First-principles data

Q: What does DFT (r2SCAN) give for titanium niobium tungsten carbide (TiNb2WC4) (No. 160)?
A: The formation energy is -0.60 eV per atom.

Q: What does MACE-MPA-0+D3(BJ) (machine-learned potential) give for CuSiPS (No. 160)?
A: The formation energy is -0.38 eV per atom.

Q: What does DFT (r2SCAN) give for scandium zinc cadmium silicide (Sc6Zn4CdSi) (No. 65)?
A: The formation energy is -0.45 eV per atom.

Task: estimate the rMS-RPBEl result for rhenium hafnium selenide (ReHfSe4) (No. 65).
Answer: formation energy -0.34 eV per atom

Task: estimate the DFT-PBEsol result for Mg3Cd4S6Se (No. 160).
Answer: formation energy -0.93 eV per atom

Task: estimate the SCAN result for scandium sulfide (Sc2S) (No. 186) (remark: doubtful: it includes the strain energy of another functional's geometry).
Answer: formation energy -1.39 eV per atom

Task: estimate the vdW-DF-cx result for the In-Al compound InAl2 (No. 164) (remark: doubtful: it includes the strain energy of another functional's geometry).
Answer: formation energy 0.14 eV per atom

Task: estimate the DFT-PBEsol result for NaC2N3 (Pnma).
Answer: formation energy -0.05 eV per atom

Task: estimate the PBEsol+D3(BJ) result for aluminum germanide (Al8Ge) (No. 139).
Answer: formation energy 0.02 eV per atom

Task: estimate the SCAN result for sodium beryllium antimonide (NaBe4Sb3) (No. 166) (remark: doubtful: it includes the strain energy of another functional's geometry).
Answer: formation energy 0.10 eV per atom

Q: What does DFT-PBEsol give for the Mn-Rh-Cu compound MnRh5Cu2 (No. 139)?
A: The formation energy is -0.01 eV per atom.

Q: What does RPA@r²SCAN give for Pd4Cu5 (I4/mmm) (remark: doubtful: it includes the strain energy of another functional's geometry)?
A: The formation energy is -0.11 eV per atom.